Calculated properties

Crystal & System & Theory & Remark & Result \\
\hline
amorphous Al2O3 with 7.2 OH per nm² & reaction [C4H9O3P]H* + MoOCl4 → [C4H9O3P]MoOCl3* + HCl at a full inhibitor layer of butylphosphonic acid (bound by BuPO3H2 + OH* → PC4H10O3* + H2O; 5.4 per nm²), 1.11 nm² cell & optB88-vdW//r²SCAN+rVV10 & not checked against measurements; a chelated product may be lower; one patch of a glass that a learned potential made; other bonds change too; the reference layer relaxed to a lower form; the slab has a lower form & ΔE, separated reactants → separated products 0.66 eV \\
reaction Ti(cyclo[CCHCHCHCH])(N(CH3)2)3* → Ti(N(CH3)2)3* + cyclo[CCHCHCHCH]* on Si-terminated C49-TiSi2(021) (axes a < c < b) & - & r²SCAN+rVV10//rev-vdW-DF2 & this method puts whole depositions too far uphill & ΔE$_{rxn}$ (species adsorbed separately) -0.35 eV \\
the reaction RuCl2(CO)3* + AlH3* → RuCl(CO)3* + AlH3Cl* on Al-terminated RuAl(100) & - & RPBE//rev-vdW-DF2 & this method puts whole depositions too far uphill & ΔE$_{rxn}$ (species adsorbed separately) -0.83 eV \\
α-cristobalite SiO2(101) with 4.9 single silanols per nm² & reaction O-H* + WCl5 → O-WCl4* + HCl (first ligand exchange), 1.63 nm² cell & HSE06-D3(BJ)//r²SCAN+rVV10 & not checked against measurements & energy of reaction between isolated reactants and isolated products -0.85 eV; product-complex energy relative to the separated reactants (products adsorbed, not yet desorbed) -1.31 eV; desorption energy of the gaseous product 0.47 eV \\
Mo(NH)Cl$_2$* → MoNCl$_2$* + H* on the Mo/N-terminated β-Mo$_2$N(001) surface & - & r²SCAN+rVV10//rev-vdW-DF2 & this method puts whole depositions too far uphill & ΔE$_{rxn}$ (species adsorbed separately) -0.06 eV \\
*IrF$_6$ + *Al → *IrF$_5$ + *AlF on Ir(111) & - & RPBE//rev-vdW-DF2 & this method puts whole depositions too far uphill & ΔE$_{rxn}$ (species adsorbed separately) -2.83 eV \\
bare (100) face of TiN & reaction HfCp(OMe)3 → C8H13HfO3* + H* (by C-H scission, with the H going to the surface's N; HfCp(OMe)3 = (cyclopentadienyl)trimethoxohafnium), 1.16 nm² cell & rev-vdW-DF2//r²SCAN+rVV10 & not checked against measurements & E(adsorbed products) − E(separated reactants) -1.74 eV \\
hydrogenated amorphous SiCN with 39 atomic percent hydrogen (simulated as Si$_{36}$N$_{22}$C$_{28}$H$_{54}$) & reaction Si-H + HF → Si-F + H2 of one molecule with one Si-H bond, lowest found in a search over such bonds & r²SCAN+rVV10 & this method missed its lab check on reaction energies; the glass is a bond-switching model & final-state energy relative to the free reactant molecule and pristine glass (by-product in the gas phase, negative if exoergic) -1.65 eV \\